{"compound": "rhombohedral Ga6N5P", "space_group": "R3, No. 146", "system": "neutral Ga monovacancy (V_Ga) (site 3 of 4), 24-atom supercell, referenced to the pure elements", "method": "DFT-r2SCAN", "formation enthalpy [eV]": 4.62}
{"compound": "trigonal GaIn2Mg7", "space_group": "P3m1, No. 156", "system": "neutral Mg monovacancy (V_Mg) (next to 3 Ga, 3 In and 8 Mg), 40-atom supercell, referenced to the pure elements", "method": "MACE-MPA-0 (machine-learned potential)", "formation enthalpy [eV]": -0.03}
{"compound": "tetragonal Cu4P2Sc", "space_group": "P42/mnm, No. 136", "system": "neutral Sc on the Cu site (Sc_Cu), 28-atom supercell, referenced to the pure elements", "method": "DFT-r2SCAN", "formation enthalpy [eV]": -0.17}
{"compound": "tetragonal CoGe2IrLa", "space_group": "I-4m2, No. 119", "system": "neutral native Ge interstitial (Ge_i), 25-atom supercell, referenced to the pure elements", "method": "DFT-HSE06", "remark": "doubtful: it includes the strain energy of another functional's geometry", "formation enthalpy [eV]": 3.36}
{"compound": "triclinic Bi4O11V2", "space_group": "P-1, No. 2", "system": "neutral O monovacancy (v_O) (site 5 of 6), 34-atom supercell, referenced to the pure elements", "method": "DFT-r2SCAN", "formation enthalpy [eV]": 3.72}
{"compound": "tetragonal Cr3GaV4", "space_group": "P4/mmm, No. 123", "system": "neutral Cr monovacancy (v_Cr) (site 1 of 3), 32-atom supercell, referenced to the pure elements", "method": "TM", "remark": "doubtful: it includes the strain energy of another functional's geometry", "formation enthalpy [eV]": 3.00}
{"compound": "Ga3Al3As2Sb4", "space_group": "Pmm2", "system": "neutral Ga-on-Sb antisite (site 1 of 3), 24-atom cell, from the pure elements", "method": "PET-MAD-S 1.6 (machine-learned potential)", "formation enthalpy [eV]": 1.65}
{"compound": "hexagonal In5Sr", "space_group": "P6/mmm, No. 191", "system": "neutral Sr on the In site (Sr_In) (14-fold site), strontium-rich, 36 atoms/cell", "method": "BEEF-vdW", "remark": "doubtful: it includes the strain energy of another functional's geometry", "formation enthalpy [eV]": -1.11}